We ran DFT (r2SCAN) on H at the Σ13 (320)[001] symmetric tilt grain boundary in fcc Cu (1.45 solute atoms per nm²) (remark: this method missed its lab check) and found that its solute segregation energy from its most stable site in bulk Cu to the most favourable segregation site (negative for exothermic segregation) is -0.26 eV.